Calculations on CrTa3(PO4)6 (space group R3) with r²SCAN+U yield a formation energy from the elements of -2.76 eV/atom.